Calculated properties

formula, case, functional, remark, "lg of the uptake rate on TiN(100) relative to that on HfO2, at 250 °C"
bare TiN(100) versus amorphous HfO2 with 6.7 OH per nm², "initial uptake of MoO2Cl2 after the inhibitor acetylacetone (enol) (100 Pa; a full layer wherever it stays), precursor at 10 Pa", transition-state theory on rev-vdW-DF2//r2SCAN+rVV10 (no better than guessing on published processes), "this method missed its lab check on sticking probabilities; first steps on ideal surfaces, not a film's selectivity; one patch of a glass that a learned potential made; this approach missed its lab check on selectivity; uptake on HfO2 is rough", -3.7